Relaxed structures from a DFT study of the reaction SiC4H11* → C4H9* + SiH* + H* at a full inhibitor layer of butylsilane (bound by SiH3(nBu) → SiC4H11* + ½ H2; 6.1 per nm²) on bare Cu(111)

They can include metastable forms and reference structures, such as a clean host or a free molecule. Learned potentials proposed many of the starting structures, and made any amorphous part.

A slab (C36Cu108H99Si9), relaxed in r2SCAN+rVV10 with the first 54 atoms held:
252
Lattice="13.0813 0 0 -6.5407 11.3288 0 0 0 30" pbc="T T F"
Cu 2.907 0 6
Cu 7.267 0 6
Cu 11.628 0 6
Cu 0.727 1.259 6
Cu 5.087 1.259 6
Cu 9.448 1.259 6
Cu -1.454 2.518 6
Cu 2.907 2.518 6
Cu 7.267 2.518 6
Cu 0.727 3.776 6
Cu 5.087 3.776 6
Cu 9.448 3.776 6
Cu -1.454 5.035 6
Cu 2.907 5.035 6
Cu 7.267 5.035 6
Cu -3.634 6.294 6
Cu 0.727 6.294 6
Cu 5.087 6.294 6
Cu -1.454 7.553 6
Cu 2.907 7.553 6
Cu 7.267 7.553 6
Cu -3.634 8.811 6
Cu 0.727 8.811 6
Cu 5.087 8.811 6
Cu -5.814 10.07 6
Cu -1.453 10.07 6
Cu 2.907 10.07 6
Cu 1.454 0 8.056
Cu 5.814 0 8.056
Cu 10.174 0 8.056
Cu -0.727 1.259 8.056
Cu 3.634 1.259 8.056
Cu 7.994 1.259 8.056
Cu 1.454 2.518 8.056
Cu 5.814 2.518 8.056
Cu 10.174 2.518 8.056
Cu -0.727 3.776 8.056
Cu 3.634 3.776 8.056
Cu 7.994 3.776 8.056
Cu -2.907 5.035 8.056
Cu 1.454 5.035 8.056
Cu 5.814 5.035 8.056
Cu -0.727 6.294 8.056
Cu 3.634 6.294 8.056
Cu 7.994 6.294 8.056
Cu -2.907 7.553 8.056
Cu 1.454 7.553 8.056
Cu 5.814 7.553 8.056
Cu -5.087 8.811 8.056
Cu -0.727 8.811 8.056
Cu 3.634 8.811 8.056
Cu -2.907 10.07 8.056
Cu 1.454 10.07 8.056
Cu 5.814 10.07 8.056
Cu 2.191 1.252 10.088
Cu 6.551 1.252 10.088
Cu 10.912 1.252 10.088
Cu -0.021 2.513 10.116
Cu 4.339 2.514 10.116
Cu 8.699 2.514 10.116
Cu 2.158 3.764 10.114
Cu 6.519 3.764 10.116
Cu 10.88 3.764 10.116
Cu 0.011 5.028 10.088
Cu 4.371 5.028 10.088
Cu 8.732 5.028 10.088
Cu -2.202 6.29 10.116
Cu 2.159 6.29 10.116
Cu 6.519 6.29 10.116
Cu -0.022 7.54 10.115
Cu 4.34 7.54 10.115
Cu 8.699 7.54 10.114
Cu -2.169 8.805 10.088
Cu 2.191 8.804 10.089
Cu 6.552 8.805 10.088
Cu -4.382 10.066 10.116
Cu -0.022 10.066 10.115
Cu 4.339 10.066 10.117
Cu -2.201 11.317 10.116
Cu 2.159 11.317 10.115
Cu 6.519 11.316 10.117
Cu 0.743 1.253 12.107
Cu 5.102 1.254 12.106
Cu 9.462 1.254 12.104
Cu -1.438 5.03 12.105
Cu 2.921 5.029 12.105
Cu 7.282 5.029 12.105
Cu -3.619 8.806 12.105
Cu 0.74 8.806 12.104
Cu 5.101 8.806 12.105
Cu -1.45 2.532 12.186
Cu 2.91 2.531 12.185
Cu 7.271 2.531 12.187
Cu 0.73 3.755 12.183
Cu 5.09 3.755 12.183
Cu 9.451 3.756 12.184
Cu -3.631 6.308 12.187
Cu 0.73 6.307 12.186
Cu 5.091 6.307 12.189
Cu -1.451 7.531 12.185
Cu 2.91 7.532 12.185
Cu 7.27 7.531 12.181
Cu -5.811 10.083 12.189
Cu -1.451 10.084 12.189
Cu 2.909 10.085 12.187
Cu -3.63 11.309 12.184
Cu 0.729 11.309 12.182
Cu 5.091 11.308 12.186
Si 6.348 1.25 14.059
Si 1.988 1.252 14.06
Si 10.706 1.253 14.055
Si -0.193 5.026 14.057
Si 4.166 5.027 14.057
Si 8.527 5.027 14.057
Si -2.376 8.804 14.056
Si 1.983 8.804 14.055
Si 6.346 8.801 14.057
H 2.981 0.095 14.178
H 7.339 0.092 14.183
H 11.7 0.095 14.171
H -1.39 2.422 14.161
H 2.969 2.421 14.176
H 7.33 2.42 14.166
H 0.797 3.865 14.178
H 5.157 3.868 14.179
H 9.519 3.868 14.173
H -3.571 6.196 14.17
H 0.792 6.194 14.167
H 5.153 6.196 14.16
H -1.383 7.646 14.176
H 2.977 7.645 14.168
H 7.337 7.643 14.183
H -5.749 9.971 14.161
H -1.39 9.973 14.161
H 2.968 9.972 14.165
H 0.375 0.358 15.679
H 4.721 0.38 15.676
H 9.09 0.375 15.679
C 1.019 1.244 15.685
C 5.382 1.254 15.685
C 9.744 1.255 15.683
H 0.342 2.105 15.673
H 4.72 2.127 15.677
H 9.075 2.122 15.671
H 6.907 4.147 15.677
H -1.827 4.164 15.672
H 2.536 4.17 15.679
C -1.158 5.031 15.684
C 3.203 5.039 15.684
C 7.563 5.024 15.684
H -1.811 5.911 15.678
H 2.548 5.917 15.673
H 6.896 5.894 15.676
H -4.001 7.938 15.678
H 0.367 7.921 15.676
H 4.71 7.944 15.672
C -3.34 8.811 15.684
C 1.02 8.8 15.683
C 5.379 8.811 15.683
H -4.001 9.685 15.672
H 0.352 9.668 15.674
H 4.728 9.691 15.675
H 2.568 0.407 16.946
H 6.91 0.38 16.945
H 11.283 0.402 16.946
C 1.883 1.264 16.945
C 6.246 1.253 16.945
C 10.608 1.267 16.943
H 6.909 2.126 16.947
H 11.261 2.149 16.944
H 2.526 2.153 16.947
H 0.356 4.135 16.945
H 4.724 4.159 16.948
H 9.096 4.16 16.945
C -0.294 5.019 16.944
C 4.068 5.038 16.944
C 8.427 5.03 16.944
H 0.384 5.881 16.945
H 4.739 5.905 16.941
H 9.087 5.907 16.944
H -1.812 7.942 16.949
H 2.557 7.942 16.944
H 6.894 7.917 16.945
C -2.476 8.815 16.944
C 1.884 8.808 16.943
C 6.242 8.799 16.944
H -1.812 9.688 16.943
H 2.54 9.688 16.945
H 6.919 9.663 16.946
H 0.404 0.353 18.21
H 4.746 0.377 18.209
H 9.114 0.379 18.206
C 1.045 1.243 18.221
C 5.408 1.251 18.221
C 9.769 1.259 18.218
H 0.359 2.098 18.21
H 4.743 2.123 18.212
H 9.096 2.125 18.206
H -1.81 4.169 18.208
H 2.557 4.185 18.211
H 6.931 4.151 18.21
C -1.132 5.031 18.219
C 7.591 5.026 18.22
C 3.23 5.05 18.219
H -1.782 5.915 18.209
H 2.576 5.93 18.206
H 6.923 5.896 18.21
H -3.982 7.949 18.208
H 0.393 7.918 18.207
H 4.726 7.948 18.205
C -3.315 8.819 18.219
C 1.046 8.799 18.218
C 5.403 8.811 18.218
H -3.975 9.694 18.207
H 0.372 9.664 18.207
H 4.753 9.694 18.208
H 2.546 0.4 19.545
H 6.89 0.37 19.542
H 11.256 0.393 19.544
C 6.241 1.249 19.495
C 1.878 1.264 19.495
C 10.6 1.266 19.494
H 6.884 2.132 19.549
H 2.501 2.162 19.546
H 11.236 2.155 19.546
H 0.331 4.126 19.544
H 4.699 4.157 19.547
H 9.072 4.151 19.546
C -0.3 5.017 19.494
C 4.063 5.045 19.494
C 8.424 5.03 19.494
H 0.36 5.888 19.545
H 4.719 5.918 19.541
H 9.069 5.912 19.542
H -1.838 7.936 19.545
H 2.535 7.937 19.545
H 6.866 7.904 19.544
C -2.484 8.818 19.495
C 1.878 8.81 19.494
C 6.234 8.795 19.494
H -1.837 9.698 19.546
H 2.513 9.699 19.544
H 6.894 9.666 19.547
H 1.244 1.248 20.385
H 5.608 1.244 20.385
H 9.965 1.258 20.382
H -0.934 5.027 20.384
H 7.791 5.031 20.384
H 3.429 5.055 20.384
H -3.119 8.818 20.383
H 1.243 8.803 20.383
H 5.598 8.804 20.383
